| crystal | symmetry | system | theory | remark | result |
|---|---|---|---|---|---|
| Ni2Si | Pnma | one P atom captured by the Ni monovacancy, lowest of the inequivalent Ni sites, P coordinated by 8 Ni, one Si atom relocated from its own site to an Ni site, vacancy formation included, P from P2 gas, removed Ni referenced to the pure element | r2SCAN+rVV10 on rescaled r2SCAN geometries | not checked against measurements | solution energy E_sol excluding zero-point energy 0.89 eV; ΔE_sol (with r2SCAN ZPE correction) 0.93 eV |
| MgZn7Se8 | F-43m | interstitial Ta, an ordered alloy | DD-RSH-CAM | a lower state may be missing; a charge may not be stable; a further charge may be stable; this method missed its lab check | maximum stable charge state 5 e |
| BN | F-43m | (O_N–C_N) defect complex, Cs geometry, charge q = 0 | RPBE at r2SCAN's lattice | - | average distance between the defect C atom and 4 neighboring B atoms 1.549 Å; average distance between the defect O atom and 3 neighboring B atoms 1.618 Å |
| Nb4N3 | I4/mmm | one Cl atom captured by the N monovacancy, lowest-energy V_N site, Cl coordination: 6 Nb + 8 N, incl. E_f(V_N), μ_Cl from HCl with H2 released, μ_N from pure N | r2SCAN+rVV10 on rescaled r2SCAN geometries | not checked against measurements | solution energy E_sol excluding zero-point energy 5.09 eV; ΔE_sol (with r2SCAN ZPE correction) 5.10 eV |
| zincblende SiGe | - | point defect Y_Si, an ordered alloy, charge 0, spin 1/2, about Cs symmetry, nucleus: Ge with 4 Si at 2.40 to 2.42 Å, 3.24 Å from the atom with the most spin | HSE06 | sensitive to the k-mesh | local spin population from Voronoi analysis 0.024 electrons; s-orbital spin population in the atom's PAW sphere 0.003 electrons; net p-electron spin within the atom's projector augmented-wave sphere 0.005 electrons; d-projected spin magnetization within the atom's PAW sphere 0.004 electrons |
| monoclinic ZrO2 | - | point defect S_O, charge -1, spin 1/2, on the O site with 3 Zr at a mean 2.09 Å, about C1 symmetry, nucleus: S with 4 Zr at 2.39 to 3.07 Å and 2 O at 2.69 to 2.72 Å, part of the defect, 2.42 Å from the atom with the most spin | DD-PBE0 on HSE06 geometries | the isotropic part lacks core polarization | isotropic hyperfine parameter a for ³³S -3.69 MHz; b(³³S) [A∥ = a + 2b] -0.18 MHz |
| GaAs | - | (O_As–Ga_As) defect complex, charge 0, spin 1/2, about C1 symmetry, nucleus: As with 4 Ga at 2.45 to 2.50 Å, 4.04 Å from the atom with the most spin | HSE06 | the isotropic part lacks core polarization; in a test radical the isotropic part was over 25% off the all-electron value | isotropic hyperfine coupling to arsenic-75 68.9 MHz; ⁷⁵As anisotropic HFCC (A∥ − A_iso)/2 21.7 MHz |
| dissociation of adsorbed (CH3)2NNH2 into adsorbed CH3N(CH2)NH2 and H on Cl-precovered Mo(110) (8.0 Cl atoms per nm²) | - | A = 1.12 nm² | rev-vdW-DF2 | the barrier may be too high, as the path starts above the reactants' lowest state | breaking C-H bond distance at the TS 1.49 Å; TS imaginary mode frequency with a frozen slab (absolute value) 872 cm^-1; net charge on the adsorbate at the saddle point (Bader partitioning) -0.19 e; zero-point energy correction to the forward activation energy -0.13 eV |